DFT results

Within DFT-HSE06, Ga₃Al₄As₇ (R3m, no. 160) is found to have a calculated minimum direct band gap of 1.880 eV.

ordered Mg₀.₅Cd₀.₅Se₀.₅S₀.₅ (I4₁md, no. 109) was studied in DFT-r2SCAN, where its formation energy per atom equals -1.11 eV/atom.

Within DFT-PBEsol, BaPbTe₂ (R3m, no. 160) is found to have a formation energy per atom of -1.01 eV/atom.

Within DFT-PBEsol, MgAgPdAu (Pmmm, no. 47) is found to have a Poisson's ratio (Hill) of 0.322, a longitudinal wave velocity of the polycrystalline aggregate of 4.227 km s⁻¹, a polycrystalline transverse sound velocity of 2.166 km s⁻¹ and a Debye temperature from elastic constants of 286.6 K.

CrAlH₆ (R3̄, no. 148) was studied in DFT-r2SCAN, where its effective mass of electrons equals 0.79 m₀.

Within DFT-PBEsol, RhIn₂ (I4/mcm, no. 140) is found to have a formation energy per atom of -0.35 eV/atom.

silver zinc phosphate (I4̄, no. 82) (under biaxial strain of +1.6% in the (001) plane, other dimensions fixed) was studied in DFT-r2SCAN, where its low-frequency dielectric constant equals 7.0.

Within DFT-HSE06, Sr₂Fe₂OS₂F₂ (I4/mmm, no. 139) is found to have a net magnetic moment μ of 0.89 μ_B/atom.